1. SrAuBi [No. 194], V<sub>Au</sub>[0], cell size N<sub>atoms</sub> = 24: r²SCAN average outward relaxation of the first-neighbor shell around the defect -0.174 Å, greatest distance moved by any host atom 0.174 Å
2. Sn<sub>2</sub>GeSiO<sub>8</sub> [No. 10], V<sub>Ge</sub>[0], cell size N<sub>atoms</sub> = 48: PBEsol average outward relaxation of the first-neighbor shell around the defect 0.137 Å, greatest distance moved by any host atom 0.241 Å
3. GeSe<sub>2</sub> (germanium(IV) selenide) [No. 122], V<sub>Ge</sub>[0], cell size N<sub>atoms</sub> = 30: r²SCAN average outward relaxation of the first-neighbor shell around the defect -0.588 Å, greatest distance moved by any host atom 0.937 Å
4. Hf<sub>3</sub>Rh<sub>3</sub>Ni<sub>2</sub>B [No. 189], Ni<sub>Hf</sub>[0], cell size N<sub>atoms</sub> = 27: r²SCAN average outward relaxation of the first-neighbor shell around the defect -0.072 Å, greatest distance moved by any host atom 0.209 Å
5. Hf<sub>3</sub>Zr<sub>3</sub>C<sub>2</sub>N<sub>4</sub> [No. 156], V<sub>C</sub>[0] (next to 6 Zr), cell size N<sub>atoms</sub> = 36: r²SCAN average outward relaxation of the first-neighbor shell around the defect 0.099 Å, greatest distance moved by any host atom 0.101 Å
6. SrMgGaGe<sub>2</sub> [No. 119], Mg<sub>Ga</sub>[0], cell size N<sub>atoms</sub> = 25: r²SCAN average outward relaxation of the first-neighbor shell around the defect 0.036 Å, greatest distance moved by any host atom 0.051 Å
7. ordered Sn<sub>0.0625</sub>Ge<sub>0.9375</sub> [No. 8], Sn<sub>Ge</sub>[0] (site 14 of 15), cell size N<sub>atoms</sub> = 48: r²SCAN average outward relaxation of the first-neighbor shell around the defect 0.131 Å, greatest distance moved by any host atom 0.138 Å
8. Mg<sub>4</sub>Pd<sub>5</sub>Bi<sub>4</sub> [No. 160], V<sub>Bi</sub>[0] (site 4 of 4), cell size N<sub>atoms</sub> = 52: r²SCAN average outward relaxation of the first-neighbor shell around the defect -0.064 Å, greatest distance moved by any host atom 0.342 Å
9. YNi<sub>6</sub>Ge<sub>6</sub> [No. 162], V<sub>Ge</sub>[0] (site 1 of 3), cell size N<sub>atoms</sub> = 39: r²SCAN average outward relaxation of the first-neighbor shell around the defect 0.068 Å, greatest distance moved by any host atom 0.252 Å
10. Cd<sub>4</sub>Hg<sub>3</sub>Se<sub>2</sub>Te<sub>5</sub> [No. 1], V<sub>Cd</sub>[0] (site 4 of 4), cell size N<sub>atoms</sub> = 28: r²SCAN average outward relaxation of the first-neighbor shell around the defect -0.280 Å, greatest distance moved by any host atom 0.331 Å
11. MgPd<sub>4</sub>As<sub>2</sub> [No. 1], V<sub>As</sub>[0] (site 2 of 4), cell size N<sub>atoms</sub> = 28: r²SCAN average outward relaxation of the first-neighbor shell around the defect 0.184 Å, greatest distance moved by any host atom 1.331 Å
12. Zr<sub>7</sub>C<sub>3</sub>N<sub>4</sub> [No. 12], V<sub>Zr</sub>[0] (site 1 of 4), cell size N<sub>atoms</sub> = 42: r²SCAN average outward relaxation of the first-neighbor shell around the defect 0.134 Å, greatest distance moved by any host atom 0.150 Å
13. ZrTi<sub>3</sub>Pt<sub>4</sub>Si<sub>4</sub> [No. 6], Zr<sub>Pt</sub>[0] (site 2 of 4), cell size N<sub>atoms</sub> = 24: r²SCAN average outward relaxation of the first-neighbor shell around the defect 0.036 Å, greatest distance moved by any host atom 0.154 Å
14. InSn<sub>3</sub>Te<sub>4</sub> [No. 123], V<sub>In</sub>[0], cell size N<sub>atoms</sub> = 32: PBEsol average outward relaxation of the first-neighbor shell around the defect 0.074 Å, greatest distance moved by any host atom 0.129 Å
15. CaIr<sub>4</sub>Si<sub>2</sub> [No. 136], V<sub>Ir</sub>[0], cell size N<sub>atoms</sub> = 28: r²SCAN average outward relaxation of the first-neighbor shell around the defect -0.033 Å, greatest distance moved by any host atom 0.083 Å
16. Li<sub>2</sub>HgSiSe<sub>4</sub> [No. 121], Hg<sub>Si</sub>[0], cell size N<sub>atoms</sub> = 32: r²SCAN average outward relaxation of the first-neighbor shell around the defect 0.309 Å, greatest distance moved by any host atom 0.355 Å